DFT results

a-GaZnO (Ga:Zn = 1:2), 84 O atoms, defect-free quenched configuration #1 by r²SCAN (remark: such values missed their lab check; a learned potential made the glass) => mean size of the quadrupole coupling C_Q of ¹⁷O (over all) 3.60 MHz, mean size of the quadrupole coupling C_Q of ¹⁷O (over the 40 bonded to 3 metals) 4.60 MHz, mean size of the quadrupole coupling C_Q of ¹⁷O (over the 44 bonded to 4 metals) 2.69 MHz
RuSi (Pm-3m), C trapped at a vacancy of Ru, C next to 2 Si and 3 Ru by r²SCAN (remark: not checked against measurements) => binding energy of interstitial C to the vacancy (positive if they attract, without zero-point energy) 1.02 eV, binding energy of interstitial C to the vacancy (positive if they attract, with zero-point energy) 1.02 eV